DFT results

## Al1 La1 Pt2 (space group R3̄m, no. 166)
DFT-r2SCAN results
resistivity from phonons at 300 K (in the basal plane): 15.76 μΩ cm
resistivity from phonons at 300 K (along c): 32.08 μΩ cm
electron-phonon coupling constant λ: 0.481
electrons' mean free path at 300 K: 7.178 nm